Computed values

Compound	Space group	Case	Method	Remark	Result
a-Zr₆₁Ni₃₉	-	spin-unpolarized, bonds defined by d ≤ r_cov(A) + r_cov(B) + 0.45 Å	DFT (r2SCAN)	a learned potential made the glass	average Ni-Ni distance 2.61 angstrom; mean Ni-Zr distance 2.79 angstrom; average Zr-Zr distance 3.32 angstrom
bare monoclinic HfO2(-111)	-	F atom (bonded to 2 Hf of the surface) of reacted F2 (split into 2 × F (on Hf)), coverage 0.76 per nm²	r2SCAN+rVV10	other products may be lower	closest F–Hf contact distance to the surface 2.05 angstrom; maximum F–Hf bond distance to the substrate 2.46 angstrom; height above the topmost non-hydrogen atom of the adsorbate-free surface 0.2 angstrom
near-interfacial V_O in an amorphous HfO₂/InGaZn₄O₇ bilayer, both layers amorphous	-	d = 0.8 Å from interface 2 into a-HfO₂, local coordination 3 × Hf	DFT (r2SCAN)	one site in one model; shallow levels aren't counted; the defect moves or rebonds away from this site; a lower structure may be missing	only stable charge state within the gap of amorphous InGaZn₄O₇ 2 e
polar orthorhombic (Pca21) ZrO2 with Sr on 6.25% of the cation sites and Mo on 6.25% of the cation sites	-	stress-free, one quasi-random Zr28Sr2Mo2O64 cell, single domain, axis 1 the long one and 3 along the polarization as counted from fluorite	DFT (r2SCAN)	not checked against measurements; the polar phase is strongly distorted; functionals disagree widely	e33 -6.66 C/m²
formation of the NH₂⁺/WCl₅⁻ ion pair in electron collisions with free WCl₅(NH₂) molecules	-	-	PBE0-D3(BJ)//ωB97X-D3(BJ)	not checked against measurements	thermodynamic threshold (T = 0 K) 10.05 eV
diamond cubic Si	Fd-3m	Ge on Si's site next to interstitial Co, charge +1, spin 1, about C2v symmetry, nucleus: Si with 4 Si at 2.36 to 2.39 Å and 1 Co at 2.75 Å, 2.75 Å from the atom with the most spin, mean of 4 alike	PBEsol on HSE06 geometries	-	Voronoi atomic spin population ρ 0.012 electrons
bare Ru(0001) versus amorphous HfO2 with 6.7 OH per nm²	-	initial uptake of trichloro(cyclopentadienyl)hafnium after the inhibitor (dimethylamino)trimethylsilane (100 Pa; a layer with a one-molecule gap in each cell wherever it stays), precursor at 10 Pa	transition-state theory on rev-vdW-DF2//r2SCAN+rVV10 (no better than guessing on published processes)	this method missed its lab check on sticking probabilities; first steps on ideal surfaces, not a film's selectivity; one patch of a glass that a learned potential made; this approach missed its lab check on selectivity; uptake on HfO2 is rough; uptake on Ru(0001) may be too high	log10 of the Ru(0001)/HfO₂ uptake rate ratio at 150 °C 6.9; log10 of the Ru(0001)/HfO₂ uptake rate ratio at 250 °C 6.7
Lu-doped wurtzite AlN with Lu on 8.33% of cation sites	-	stress-free, Al₄₄Lu₄N₄₈ SQS supercell, one configuration	r2SCAN+rVV10	not checked against measurements	a-axis lattice constant 3.156 angstrom; c 5.009 angstrom
the reaction (Cp)* → cyclo[CCHCHCHCH]* + H* on Si-terminated PtSi(011) (axes b < a < c)	-	-	rev-vdW-DF2	not checked against measurements	reaction energy E_rxn, non-interacting separate adsorbates -0.09 eV
monolayer MoS2, with one top S in 16 missing	-	etch step SOCl2(g) → Cl (on 3 Mo) + SOCl (near the surface, with no covalent bond to it) (SOCl2 breaking its S-Cl bond), 1.40 nm² slab model	rev-vdW-DF2//r2SCAN+rVV10	not checked against measurements	adsorption energy E_ads before reaction (negative = exothermic) -0.40 eV
Mn at the Σ9 (221)[1-10] symmetric tilt grain boundary in fcc Ir	-	substituting for Ir, 2.25 solute atoms per nm²	LDA + Landauer transport	the same calculation in r2SCAN missed its lab check on pure metals' clean boundaries; what a magnetic solute adds depends strongly on the functional; may not be converged	solute-induced increase in specific grain boundary resistance 0.073 fΩ m²; specific resistance (resistance × area) 0.678 fΩ m²; mean electron reflection probability 57.4 %; Landauer conductance divided by cross-sectional area 0.8461 ×10¹⁵ S/m²
single Cu adatom on Ru(0001) with 0.25 ML Sb substituted into the top layer	-	-	DFT-PBEsol	the added element's arrangement is assumed	distance to the closest Ru atom at the energetically most favorable site 2.51 angstrom; height above the topmost atom of the clean surface at the most stable adsorption site 1.53 angstrom; q_Bader at the most stable adsorption site 0.03 e; unsigned Hirshfeld spin moment of the adatom in its ground-state adsorption site 0.00 μ_B
bare tungsten(110)	-	reaction HfCl4 → HfCl3* + Cl* at a full inhibitor layer of dichlorodimethylsilane (bound by SiMe2Cl2 → SiC2H6* + 2 Cl*; 2.0 per nm²), less one molecule per cell,, slab cell with a surface area of 1.48 nm²	optB88-vdW//r2SCAN+rVV10	not checked against measurements; from a constrained structure, not a true saddle; the inhibitors move aside, over an unknown barrier	energy of the transition state with respect to the separated reactants -2.32 eV; activation barrier from the adsorbed state 0.37 eV; ΔE_TS, inhibited minus uninhibited surface, each at its best site 0.13 eV
gas-phase DEA channel SiF₄(thf) + e⁻ → SiF₃(thf)⁻ (weakly bound fragment complex) + F	-	thf: tetrahydrofuran	B2GP-PLYP-D3(BJ)//ωB97X-D3(BJ)	not checked against measurements	thermodynamic threshold (T = 0 K) 4.52 eV
SiH3(NMe2) adsorbed on bare Mo(110)	-	0.89 intact molecules per nm²	vdW-DF2	at best metastable, as a reacted form is lower in r2SCAN+rVV10	shortest bond from adsorbate Si to surface Mo 2.62 angstrom
aqueous [CuF(OH)(H2O)3]	-	square pyramidal, doublet	ωB97M-V/SMD//B3LYP-D4 with no outer waters	-	highest occupied MO energy -9.969 eV; energy of the lowest unoccupied molecular orbital (which may be diffuse) -0.035 eV; ΔG_solv (implicit solvent) -151.6 kJ/mol; electric dipole moment 5.11 D
decomposition of adsorbed Co(CO)₂ to adsorbed Co(CO) and adsorbed CO on Al/Co-terminated CoAl(110)	-	-	r2SCAN+rVV10//rev-vdW-DF2	the same calculation in rev-vdW-DF2 missed its lab check; the energy of spin polarization is rev-vdW-DF2's; the slab's lower magnetic state isn't used	transition-state energy relative to the adsorbed reactant 0.49 eV
gaseous TaHF3	-	name: trifluorohydridotantalum	PBE0-D3(BJ)//ωB97X-D3(BJ)	not checked against measurements	vertical IP 8.55 eV; adiabatic ionisation energy 7.65 eV; EA (vertical) 0.46 eV; adiabatic electron affinity EA_ad 1.06 eV; vertical detachment energy (VDE) of the anion 1.92 eV
PtSc₂	Pnma	after r2SCAN structural relaxation, unit cell with b < a < c	DFT (r2SCAN)	-	⟨v_F⟩ 2.05 ×10⁵ m/s
H-transfer step from adsorbed CH₂CHCO to the Co(0001) surface, CH₂CHCO* → CHCHCO* + H*	-	-	rev-vdW-DF2	-	length of the breaking C-H bond in the transition state 1.64 angstrom; imaginary frequency of the transition state (magnitude, rigid slab) 815 cm⁻¹; net Bader charge on the adsorbate in the activated complex -1.02 e; zero-point energy contribution to the forward activation barrier -0.14 eV
V on Ta's site in amorphous Ru50Ta50	-	mean over sites	DFT (r2SCAN)	not checked against measurements; a learned potential made the glass; only 1 site gave a value; sites were chosen for an easy hop of the host's atom	E_b(solute–V_Ta), neighbouring pair, positive for attraction -0.02 eV
amorphous oxide of In and Zn in the atomic ratio 2:1	-	O atom (of those within 4 Å) whose 1s level changes most at an O vacancy holding one H (charge -1; with two electrons trapped on metals)	HSE06 on r2SCAN geometries	such values missed their lab check; a learned potential made the glass; most sites may ionize in a larger cell; some sites aren't minima in HSE06; most sites include a lasting rearrangement of the glass; most sites are probably less stable than at charge +1	absolute value of C_Q(¹⁷O), averaged over 4 sites 3.93 MHz; ¹⁷O NMR quadrupolar coupling magnitude abs(C_Q), lowest of 4 sites 2.95 MHz; max abs(C_Q) of ¹⁷O over 4 sites 5.57 MHz; variability (1 SD) in the magnitude of the ¹⁷O QCC (C_Q) across 4 sites 1.19 MHz
a-InGaZnO₄	-	O atom (neighbours Ga at 1.84 Å (which has 3 O), In at 2.14 Å (6 O), In at 2.28 Å (6 O); 2.87 Å from the defect) at an O vacancy (charge +1; the missing O was bonded to 2 Ga and 1 Zn; nearest metals Ga at 1.8 Å, Ga at 1.8 Å, Zn at 2.4 Å, Ga at 3.9 Å and In at 3.9 Å)	HSE06 on r2SCAN geometries	a learned potential made the glass; this form is never the stable one in HSE06	spin-up minus spin-down s-electron count in the atomic PAW sphere 0.004 electrons; l = 1 projected spin population in the atom's PAW augmentation sphere 0.073 electrons
gas-phase dissociative ionization e⁻ + Ge(NMe2)2 → Ge(NMe2) + NMe2⁺ + 2 e⁻	-	-	ωB97M-V//ωB97X-D3(BJ)	not checked against measurements; a ground state's spin is unsure; the ion is taken intact, though it has a lower isomer	thermodynamic threshold (T = 0 K) 11.70 eV
cation-vacancy-compensated O-doped zinc blende Al₀.₇₅Sc₀.₂₅N (O on 6.25% of anion sites, vacancies on 2.08% of cation sites)	-	stress-free, Al₃₅Sc₁₂N₄₅O₃ SQS supercell, one configuration	DFT-PBEsol	not checked against measurements	relative energy with respect to the wurtzite phase 109.1 meV per formula unit
the gas-phase dissociative ionization e⁻ + Zr(NMe2)2(OH) → Zr(NMe2)2⁺ + OH + 2 e⁻	-	-	B2GP-PLYP-D3(BJ)//ωB97X-D3(BJ)	not checked against measurements	thermodynamic threshold (T = 0 K) 11.01 eV
α-cristobalite SiO2(101) with 4.9 NH2 per nm²	-	etch step (*O)3Si(NH2) + HF(g) + NH3(g) → (*O)2SiF(NH2) + *OH + NH3(g) (HF breaking the Si-O back bond, with NH3 as the proton's relay), 1.63 nm² slab model	r2SCAN+rVV10	the surface is metastable, as it has a lower form	outward surface dipole change per cell from before to after the step, with any gas-phase product removed -0.29 e Å
In-Ga-Zn oxide (amorphous, 2:2:1 metal atomic ratio)	-	98 O atoms, quenched sample no. 5, free of defects	HSE06 on r2SCAN geometries	such values missed their lab check; a learned potential made the glass	avg. ¹⁷O QCC magnitude (C_Q, all sites) 3.85 MHz; magnitude of the ¹⁷O quadrupole coupling constant C_Q averaged over the 54 atoms with 3 metal nearest neighbors 4.86 MHz; magnitude of the ¹⁷O quadrupole coupling constant C_Q averaged over the 44 atoms with 4 metal nearest neighbors 2.63 MHz
NiSi₂ (nickel disilicide)	Fm-3m	isolated 0.76 nm thick (110) slab, 4 ML thick	DFT (r2SCAN)	not checked against measurements	energy per atom relative to the bulk crystal at 0 K 0.260 eV/atom; excess energy per unit nominal surface area at 0 K 1.22 J/m²
gaseous SnH(NMe2)2	-	name: bis(dimethylamido)hydridotin	binary-encounter-Bethe (BEB) theory on Hartree-Fock orbitals with an ωB97M-V threshold	not checked against measurements; its ionization threshold is unsure	peak value of the total electron ionisation cross-section Q_ion 19.9 Å²; E(σ_max) for electron-impact ionization 72 eV
carbon-doped oxide (SiCOH) with one CH3 per Si (amorphous Si₂₂C₂₂O₃₃H₆₆ model)	-	reaction Si-O + H2 → Si-H + H-O of one molecule with one Si-O bond, for one representative 1.63 Å Si–O bond, attacked Si coordinated by 3 O and 1 C, leaving O by 2 Si, Si–O–Si angle 133°	rev-vdW-DF2 on r2SCAN+rVV10 geometries	the same calculation in r2SCAN+rVV10 missed its lab check on reaction energies; the glass is a bond-switching model	reaction energy relative to the gas-phase molecule and the pristine glass (negative = exothermic) 1.14 eV
amorphous In-Ga-Zn oxide (In:Ga:Zn = 3:1:2)	-	O atom (bonded to 3 In at 2.07 to 2.14 Å), defect-free, quenched sample 4	DFT (r2SCAN)	such values missed their lab check; a learned potential made the glass	¹⁷O quadrupolar coupling constant C_Q 2.65 MHz; electric field gradient asymmetry parameter 0.82